DFT results

Within LDA, Ca2CuAuGa in Cm (remark: doubtful: it includes the strain energy of another functional's geometry) is found to have a ΔE$_{mix}$ vs. Immm Ca$_2$Cu$_2$Ga and Immm Ca$_2$Au$_2$Ga of -21.40 meV atom⁻¹.